First-principles data

| formula | space group | case | functional | remark | result |
|---|---|---|---|---|---|
| InAl7N8 | Cm | Sb on In's site, an ordered alloy | r2SCAN with HSE06 band edges | - | E_ZPL (hole capture, initial charge +1) 3.12 eV; structural relaxation energy after a defect of charge +1 captures a hole 1.11 eV; ⟨ħω⟩ (h⁺ capture, initial q = +1) 71 meV; lower bound to the Huang-Rhys S factor for hole capture at a centre in charge state +1 15.5; classical hole capture barrier (q = +1) 0.91 eV; full width at half maximum of the emission band at 300 K for hole capture at charge +1 0.70 eV |
| orthorhombic GeSe | - | hydrogen-on-selenium substitution | r2SCAN+rVV10 with HSE06 band edges | this method missed its lab check on levels | zero-phonon line for electron capture in charge state 0 0.74 eV; relaxation energy for electron capture in charge state 0 0.76 eV |
| GaAl7N8 | Cm | bismuth-on-gallium substitution, an ordered alloy | r2SCAN with HSE06 band edges | - | E_ZPL (hole capture, initial charge 0) 2.65 eV; structural relaxation energy after a defect of charge 0 captures a hole 0.71 eV; ⟨ħω⟩ (h⁺ capture, initial q = 0) 67 meV; lower bound to the Huang-Rhys S factor for hole capture at a centre in charge state 0 10.6; classical hole capture barrier (q = 0) 1.33 eV; full width at half maximum of the emission band at 300 K for hole capture at charge 0 0.55 eV |
| Si2CN4 | Aea2 | gadolinium-on-silicon substitution | r2SCAN with HSE06 band edges + a polaron self-interaction correction | this method missed its lab check on levels | zero-phonon line for electron capture in charge state 0 4.27 eV; relaxation energy for electron capture in charge state 0 0.72 eV; ⟨ħω⟩ (e⁻ capture, initial q = 0) 83 meV; lower-bound estimate of the Huang–Rhys parameter S for electron trapping in charge state 0 8.7; classical electron capture barrier ΔE_b (initial charge 0) 4.39 eV; free-to-bound emission linewidth at 300 K (electron capture in charge state 0) 0.60 eV |
| h-BN | P63/mmc | Ti on B's site | HSE06 | this method missed its lab check on levels | E_ZPL (hole capture, initial charge 0) 3.11 eV; structural relaxation energy after a defect of charge 0 captures a hole 0.57 eV; ⟨ħω⟩ (h⁺ capture, initial q = 0) 118 meV; lower bound to the Huang-Rhys S factor for hole capture at a centre in charge state 0 4.8; classical hole capture barrier (q = 0) 2.85 eV; vertical emission energy for radiative hole capture by the 0 state 2.54 eV |
| Al7BN8 | Cm | ruthenium-on-boron substitution, an ordered alloy | r2SCAN with HSE06 band edges | - | zero-phonon line for electron capture in charge state +1 2.66 eV; relaxation energy for electron capture in charge state +1 0.74 eV; ⟨ħω⟩ (e⁻ capture, initial q = +1) 87 meV; lower-bound estimate of the Huang–Rhys parameter S for electron trapping in charge state +1 8.5; classical electron capture barrier ΔE_b (initial charge +1) 1.25 eV; free-to-bound emission linewidth at 300 K (electron capture in charge state +1) 0.62 eV |
| trigonal LiNbO3 | - | titanium interstitial | HSE06 | a lower state may be missing; the guest may have taken a host atom's site; this method missed its lab check on levels | E_ZPL (hole capture, initial charge +3) 3.63 eV; structural relaxation energy after a defect of charge +3 captures a hole 1.18 eV; ⟨ħω⟩ (h⁺ capture, initial q = +3) 75 meV; lower bound to the Huang-Rhys S factor for hole capture at a centre in charge state +3 15.8; classical hole capture barrier (q = +3) 1.26 eV; vertical emission energy for radiative hole capture by the +3 state 2.45 eV |
| 2H-WSe2 | P6_3/mmc | carbon-on-selenium substitution | DD-RSH-CAM | - | E_ZPL (hole capture, initial charge -1) 0.84 eV; structural relaxation energy after a defect of charge -1 captures a hole 0.07 eV; vertical emission energy for radiative hole capture by the -1 state 0.76 eV; full width at half maximum of the emission band at 300 K for hole capture at charge -1 0.15 eV |